Calculated properties

r2SCAN+rVV10 predicts that the band of the Al-N stretch of NH2 bonded to Al and Hf (2 modes per cell) at the reacting site after the step N-H* + N-Hf(NH2)3* → (N)2Hf(NH2)2* + NH3 (earlier: HfCl4 binds at N-H and loses Cl as HCl, then NH3 replaces the grafted group's Cl with NH2, releasing HCl (three times)) on AlN(10-10) surface with each top-layer Al capped by one NH2 and each top-layer N by one H (simulation cell of 0.9 nm²) (remark: the product may have lower forms) has a mean bond distance of the stretching bonds of 1.884 Å, a Cartesian force constant of the bonded pair projected onto the bond axis of 10.8 eV/Å² and a proportion of the band due to the named motion of 38 %.

r2SCAN-D4/SMD//B3LYP-D4 predicts that H3PO4-assisted hydrolysis of the Si–N bond in the SiCN cluster model Si(NH2)3-NHSi(CH3)3 in aqueous solution (microsolvated by 3 extra waters, 1 mol/L etchant, associative route) (remark: this method missed its lab check) has a free energy of the Si–O bond-forming transition state TS1 relative to the isolated reactants at 25 °C of -3.9 kJ mol⁻¹, a ΔG‡ of TS2 (2 H transfers) measured from the separated reactants at 25 °C of -22.1 kJ mol⁻¹ and a Gibbs energy ΔG of the 2nd intermediate (addition complex) relative to the infinitely separated reactants at 25 °C of -64.4 kJ mol⁻¹.

DD-PBE0 on HSE06 geometries gives Cl on O's site next to F on O's site in monoclinic ZrO2 in P21/c (charge +1, spin 1/2, on the O site with 3 Zr at a mean 2.09 Å and the O site with 3 Zr at a mean 2.09 Å, about C1 symmetry, nucleus: F with 3 Zr at 2.17 to 2.30 Å, part of the defect, 2.3 Å from the atom with the most spin) an isotropic ¹⁹F hyperfine coupling constant of 7.53 MHz, an anisotropic ¹⁹F hyperfine constant b (A∥ = a + 2b) of 16.6 MHz and a N↑ − N↓ in the atom's Voronoi cell of 0.038 electrons.

DFT-HSE06 gives Sb on the In site (Sb_In) in indium phosphide (total spin moment of 0 μB in the +2 charge state and 1 μB in the +1 charge state) (remark: such values missed their lab check) a full width at half maximum of the emission band at 0 K for hole capture at charge +1 of 0.19 eV.

DFT-HSE06 predicts that Ni at an interstitial site (Ni_i) in BiSbTe3 in P2/m, monoclinic (ordered alloy) (remark: an unsure finite-size correction; a lower state may be missing; a charge may not be stable; this method missed its lab check on levels) has a zero-phonon line for electron capture in charge state +2 of 0.37 eV, a lattice reorganization energy λ (e⁻ capture, initial q = +2) of 0.08 eV, a PL peak position for radiative electron capture by the +2 charge state of 0.28 eV and an emission linewidth at room temperature for electron capture by the +2 charge state of 0.15 eV.

ωB97M-V/C-PCM//B3LYP-D4 gives the Si-H bond of Si(OSiH3)2(SiH3)-H, a model cluster for native silicon oxide, oxidized by aqueous H2O2 with added HCl (3 additional explicit water molecules, 1 M preassociated etchant, single-step oxidation) (remark: this method missed its lab check) a Gibbs energy of activation at 25 °C taken as the largest increase from the reactants or any preceding minimum of 132.8 kJ mol⁻¹ and a per-bond log10 TST rate (rate in s⁻¹) for 1 M preassociated etchant at T = 25 °C of -10.5.

HSE06 on r2SCAN geometries predicts that a Ga atom (with a share of the trapped electrons; neighbours O at 1.86, 1.88 and 1.94 Å; nearest metal In at 3.07 Å; 1.67 Å from the defect) at an O vacancy (charge 0; the missing O was bonded to 2 In and 2 Ga; nearest metals Ga at 1.7 Å, In at 1.9 Å, Ga at 2.6 Å, In at 2.7 Å and Ga at 3.6 Å) in non-crystalline In–Ga–Zn oxide with [In]:[Ga]:[Zn] = 2:3:1 (remark: such values missed their lab check; a learned potential made the glass) has a gallium-71 quadrupolar coupling C_Q of -8.1 MHz and an asymmetry η_Q of the quadrupole coupling tensor of 0.78.

DFT-HSE06 predicts that the B–C complex (B_Si–C_Si) in 4H-silicon carbide (4H polytype, charge 0, spin 1/2, on the quasi-cubic site of Si and the quasi-cubic site of Si, about C1 symmetry, nucleus: Si with 4 C at 1.87 to 1.90 Å, 1.9 Å from the atom with the most spin) has a N↑ − N↓ in the atom's Voronoi cell of 0.006 electrons, an integrated s spin density inside the atomic PAW sphere of -0.004 electrons, a p-projected spin magnetization within the atom's PAW sphere of -0.009 electrons and a d contribution to the site's PAW-sphere spin magnetisation of 0.010 electrons.

DFT-PBEsol predicts that silver interfacial diffusion at the coincidence-lattice interface of Cu(111) against Al-terminated Al2O3(0001) in its α phase (13:4 lattice match, 13.9° rotation, strains of -4.2% and -4.2% in Al2O3) (remark: the same calculation in r2SCAN missed its lab check; an idealized interface; metastable, as the host can rebuild around the defect; the cell's two interfaces act on each other across the thin layer) has a diffusion barrier of the Ag interstitial or interstitialcy along [-101] of 1.44 eV and a diffusion barrier of the Ag interstitial or interstitialcy along [1-21] of 1.44 eV.

r2SCAN+rVV10 gives the band of the Mo-O stretch of O bonded to Mo and two Ti (one mode per cell) at the reacting site before the step MoO2Cl* → MoO2* + Cl* (earlier: MoO2Cl2 dissociates at its bond to Cl) on clean anatase TiO2(101) (simulation cell of 1.2 nm²) a mean bond distance of the stretching bonds of 1.818 Å, a Cartesian force constant of the bonded pair projected onto the bond axis of 25.8 eV/Å² and a proportion of the band due to the named motion of 77 %.

DFT-r2SCAN predicts that (Mg, Zr) co-doped layered hexagonal AlN with 16.7% Mg and 16.7% Zr on the cation sites, layers held flat (pinned to the wurtzite polymorph's (0001) surface mesh, biaxial in-plane strain of 0%, cation disorder from a single Al32Mg8Zr8N48 SQS) (remark: not checked against measurements) has an a-axis lattice constant of 3.247 Å and a unit-cell edge c of 4.561 Å.

r2SCAN+rVV10 predicts that the reaction Si-O + HBr → Si-Br + H-O of one molecule with one Si-O bond in BPSG (Si28B6P4O75 model, Si:B:P = 14:3:2) (mean of representative bonds, n = 3) (remark: this method missed its lab check on reaction energies; the glass is a bond-switching model; at some sites the attacked bond doesn't fully break) has an overall reaction energy from the free gas molecule and guest-free glass to the product (negative if downhill) of 1.11 eV.

DFT-PBEsol gives Mn diffusion along the coincidence interface of Cu(001) with TiN(001) (13:9 lattice match, 33.7° rotation, strains of 1.5% and 1.5% in TiN) (remark: the same calculation in r2SCAN missed its lab check; an idealized interface; may depend on the cell's width) an E_m(Mn_Cu–V_Cu) along [110] of 1.47 eV, an E_m(Mn_Cu–V_Cu) along [-110] of 1.47 eV, a diffusion barrier of the Mn interstitial or interstitialcy along [110] of 1.36 eV and a diffusion barrier of the Mn interstitial or interstitialcy along [-110] of 1.36 eV.

PBEsol on r2SCAN geometries gives Cd migration by the vacancy mechanism in Ni3Si in Pm-3m (on Ni's site, paired with a vacancy of Ni, rich limits set by the pure elements or spontaneous vacancies, ignoring other compounds) (remark: the same calculation in r2SCAN missed its lab check; an upper bound; diffusion in real samples may be far faster) a Ni-rich activation energy for diffusion via equilibrium vacancies of 2.52 eV and a Si-rich activation energy for diffusion via equilibrium vacancies of 1.81 eV.

HSE06-D3(BJ)//r2SCAN+rVV10 gives the etch reaction MgCl2(s) + 2 CNCH3(g) → MgCl2(CNCH3)2(g) of bulk solid phase of MgCl2 in R-3m (remark: only r2SCAN+rVV10 has a lab check's verdict) an overall reaction energy per atom removed of 0.88 eV.

TASK on r2SCAN geometries predicts that carbon-doped Si3Ge (P-4m2) containing 3.8×10²⁰ cm⁻³ of substitutional C_Si (1.04% of that sublattice) (ordered alloy, neutral dopants in periodic images, 4 Si neighbours, cell of undoped host at r2SCAN, -42m, no SOC) (remark: not checked against measurements; another form is close in energy, and other methods may prefer it) has a CB group velocity divided by that of the pristine host, corrected for supercell folding and taken at the level one electron per impurity atom would reach of 1.02, a spectral weight of the unfolded conduction band at the level corresponding to one electron per dopant of 96 %, a fraction of conduction-band weight on carbon at the level one electron per dopant would fill to of 0.1 % and a projection of the pristine host conduction band onto the atom the dopant replaces, at the Fermi energy assuming one electron per dopant of 0.3 %.